According to r2SCAN + SOC, Mg₄P₆ON₁₂ in I4̄3m, no. 217 has a spin splitting ΔEVB of 0.00 meV and a conduction-band spin splitting Δc of 0.00 meV.
According to r2SCAN + SOC, CaSn3Se4 in Pm has a spin splitting ΔEVB of 9 meV and a conduction-band spin splitting Δc of 88 meV.
According to r2SCAN + SOC, RbPtPaTe3 in Cmcm has a spin splitting ΔEVB of 0.00 meV, a spin-splitting parameter α of the valence band of 0.00 eV Å, a conduction-band spin splitting Δc of 0.00 meV and a spin-splitting coefficient α for conduction electrons of 0.00 eV Å.
At the r2SCAN + SOC level, Zr₄Sr₃BaSe₁₂ in Pm, no. 6 shows a spin splitting ΔEVB of 0.00 meV and a conduction-band spin splitting Δc of 0.00 meV.
At the r2SCAN + SOC level, AlBaGeH in P3m1, no. 156 shows a spin splitting ΔEVB of 20 meV and a conduction-band spin splitting Δc of 18 meV.
According to r2SCAN + SOC, BiRuSb in P2₁/c, no. 14 has a spin splitting ΔEVB of 0.00 meV, a spin-splitting parameter α of the valence band of 0.00 eV Å, a conduction-band spin splitting Δc of 0.00 meV and a spin-splitting coefficient α for conduction electrons of 0.00 eV Å.
According to r2SCAN + SOC, Ca2Ti7O16 in R-3 has a spin splitting ΔEVB of 0.00 meV, a spin-splitting parameter α of the valence band of 0.00 eV Å, a conduction-band spin splitting Δc of 0.00 meV and a spin-splitting coefficient α for conduction electrons of 0.00 eV Å.
At the r2SCAN + SOC level, C24H20AsI in I-4 shows a spin splitting ΔEVB of 0.00 meV and a conduction-band spin splitting Δc of 0.00 meV.
According to r2SCAN + SOC, CsLi2Cd2F7 in Imm2 has a spin splitting ΔEVB of 0.00 meV and a conduction-band spin splitting Δc of 0.00 meV.
At the r2SCAN + SOC level, YF₃ in Cmcm, no. 63 shows a spin splitting ΔEVB of 0.00 meV, a spin-splitting parameter α of the valence band of 0.00 eV Å, a conduction-band spin splitting Δc of 0.00 meV and a spin-splitting coefficient α for conduction electrons of 0.00 eV Å.
According to r2SCAN + SOC, MgLa₂O₄ in I4/mmm, no. 139 has a spin splitting ΔEVB of 0.00 meV, a spin-splitting parameter α of the valence band of 0.00 eV Å, a conduction-band spin splitting Δc of 0.00 meV and a spin-splitting coefficient α for conduction electrons of 0.00 eV Å.
At the r2SCAN + SOC level, V₂ZnO₆ in P1̄, no. 2 shows a spin splitting ΔEVB of 0.00 meV, a spin-splitting parameter α of the valence band of 0.00 eV Å, a conduction-band spin splitting Δc of 0.00 meV and a spin-splitting coefficient α for conduction electrons of 0.00 eV Å.